Computed values

dissociation of adsorbed CHCHCH into adsorbed CHCHC and H on Rh(100) / RPBE//rev-vdW-DF2 (remark: not checked against measurements) / reaction energy relative to isolated adsorbed species, without coadsorbate interactions: 0.33 eV